DFT results

Ar at the Σ13 (431) symmetric tilt grain boundary about [-111] in bcc Mo, one solute atom per 1.01 nm² | DFT-PBEsol (remark: only its sign in r2SCAN was checked against measurements) | change in ideal work of separation per segregant atom, Rice-Wang thermodynamic model, segregant at its most favourable site on either fracture surface (negative if embrittling) -6.34 eV
Mn replacing Si at the Σ5 (310) symmetric tilt boundary about [001] in fluorite-structured CoSi2, one solute atom per 0.89 nm² | RPBE (remark: not checked against measurements; the fracture surfaces are metastable; the host has moments that may be an artifact) | change in ideal work of separation per segregant atom, Rice-Wang thermodynamic model, segregant at its most favourable site on either fracture surface (negative if embrittling) -1.07 eV
Mo at the Σ3 (111)[1-10] symmetric tilt grain boundary in bcc W, one solute atom per 0.70 nm² | DFT-PBEsol (remark: only its sign in r2SCAN was checked against measurements) | change in ideal work of separation per segregant atom, Rice-Wang thermodynamic model, segregant at its most favourable site on either fracture surface (negative if embrittling) -0.27 eV
IrAl (CsCl prototype), Σ3 (112)[1-10] symmetric tilt grain boundary, Ni on Al site, one solute atom per 0.88 nm² | DFT-r2SCAN (remark: not checked against measurements) | change in ideal work of separation per segregant atom, Rice-Wang thermodynamic model, segregant at its most favourable site on either fracture surface (negative if embrittling) 1.00 eV | ΔW_sep (solute at its lowest-energy fracture-surface site) 0.18 J m⁻² | segregation energy at the free surface for the solute in its preferred site on either fracture surface, zero at a substitutional site in bulk IrAl (negative = segregates) 0.64 eV